First-principles data

crystal & space group & case & experimental value & functional & remark & result \\
\hline
TaCo$_{2}$B$_{2}$ & C2/m & (311)-oriented surface & - & DFT (r2SCAN) & - & surface energy 2.88 J/m² \\
Rb$_{2}$TcCl$_{6}$ & Fm-3m & - & - & r2SCAN+rVV10 & - & largest atomic magnetic moment 2.06 Bohr magnetons; J$_{s}$ 0.00 T; energy of the lowest non-ferromagnetic order relative to the ferromagnetic state -10 meV per magnetic atom \\
CsYTe$_{3}$O$_{8}$ & R-3 & - & - & r2SCAN+rVV10 & - & shear elastic modulus 30 GPa; Young's modulus (Y) 74 GPa \\
SrCeH4 & P4/mmm & - & - & DFT-PBEsol & - & mass density 4.46 g/cm^3; energy relative to competing phases 50 meV per atom; density of states at the Fermi energy 0.90 per eV per atom \\
AlGeO$_{3}$ & P-31m & - & - & hybrid DFT (HSE06) & - & calculated direct band gap 5.04 eV \\
Sr2BN2F & Pnma & - & - & diffusion Monte Carlo on cohesion (with LDA's fixed nodes) & - & cohesive energy E$_{coh}$ from diffusion quantum Monte Carlo 5.31 eV/atom \\
Ce$_{3}$OsSi & Fmmm & (111)-oriented surface & - & DFT (r2SCAN) & - & surface energy 0.99 J/m² \\
Mn2As2O7 & C2/m & - & - & r2SCAN+U & - & formation enthalpy -1.75 eV/atom \\
NaAlPH & P6$_{3}$mc & - & - & DFT (r2SCAN) & - & mass density 1.96 g/cm^3; energy relative to competing phases -69 meV per atom; cohesion energy 3.19 eV/atom \\
Sr$_{2}$MgP$_{2}$ & Cmc2$_{1}$ & (001)-oriented surface & - & r2SCAN+rVV10 & may be polar & surface energy 0.96 J/m² \\
LiBH$_{3}$ & P2$_{1}$/c & - & - & r2SCAN+rVV10 & - & mass density 0.95 g/cm^3; energy relative to competing phases 18 meV per atom; cohesion energy 3.35 eV/atom \\
tetragonal CrB & I41/amd & - & CrB (Cmcm): formation enthalpy = -75.3 kJ/mol (298.15 K) & DFT (r2SCAN) & - & formation enthalpy -0.42 eV/atom \\
HfCoSn & P-62c & no spin & - & DFT (r2SCAN) & - & mass density 11.55 g/cm^3; cohesion energy 5.14 eV/atom; density of states at the Fermi energy 0.459 per eV per atom \\
Ruddlesden-Popper Sr$_{3}$Fe$_{2}$O$_{6}$ & - & - & - & r2SCAN+U, by a search for non-collinear orders & - & M$_{tot}$ (noncollinear) 0.00 μB per formula unit \\
cubic CsCaBr$_{3}$ & - & - & - & AFQMC on cohesion (against r2SCAN+rVV10) & - & cohesive energy correction ΔE$_{coh}$ from AFQMC -0.09 eV/atom \\
Li$_{2}$SiSe$_{3}$ & Cmc2$_{1}$ & - & - & DFT (r2SCAN) & - & volume per atom 23.1 A^3/atom \\
Sc$_{2}$Se$_{2}$S & C2/m & - & - & r2SCAN+rVV10 & - & mass density 4.08 g/cm^3; energy relative to competing phases 7 meV per atom; cohesion energy 5.43 eV/atom \\
MgSe$_{2}$O$_{5}$ & Pbcn & (111)-oriented surface & - & DFT (r2SCAN) & - & surface energy 0.38 J/m² \\
cubic Laves phase LaRh$_{2}$ & - & (211)-oriented surface & - & DFT (r2SCAN) & - & surface energy 1.64 J/m² \\
CaSeO4 & I41/a & - & CaSeO4 (phase not stated): formation enthalpy = -1120 kJ/mol & DFT (r2SCAN) & - & formation enthalpy -1.81 eV/atom \\
beta-Mg$_{3}$As$_{2}$ & P-3m1 & - & - & hybrid DFT (HSE06) & - & HSE06 bulk modulus 58.1 GPa; elastic shear modulus μ at the HSE06 level 25 GPa; Young's modulus E from the HSE06 hybrid functional 65 GPa \\
orthorhombic perovskite CaZrO$_{3}$ & - & - & - & hybrid DFT (HSE06) & - & calculated direct band gap 5.64 eV; calculated band gap with SOC 5.63 eV \\
CuRu$_{3}$O$_{12}$ & R3c & (10-11)-oriented surface & - & r2SCAN+U & - & surface energy 0.11 J/m² \\
Co2P2O7 & P21/c & - & - & PBEsol+DMFT at 600 K, paramagnetic & - & highest DMFT-calculated instantaneous local moment along the quantization axis 2.93 Bohr magnetons; maximum single-axis long-lived local moment of the paramagnetic phase from DMFT 2.92 Bohr magnetons; calculated energy gap of the paramagnetic state from dynamical mean-field theory 5.65 eV \\